r²SCAN+rVV10, with independent particles gives cuprostibite (dicopper antimonide) an imaginary part of the film's refractive index at 193 nm of 2.00, a film RI at 193 nm of 1.27 and a thickness needed to block 193 nm light to OD 3 of 55 nm. r²SCAN+rVV10, with independent particles predicts that Sc2SbP (space group P63/mmc) has an imaginary part of the film's refractive index at 193 nm of 2.03 and a film RI at 193 nm of 1.73. r²SCAN, with independent particles gives Fe4CoAl5 (space group No. 123) an imaginary part of the film's refractive index at 193 nm of 2.35 and a film RI at 193 nm of 2.11. r²SCAN with the gap of HSE06, with independent particles predicts that LiNbO3-type lithium tantalate has an imaginary part of the film's refractive index at 193 nm of 1.32 and a film RI at 193 nm of 2.91.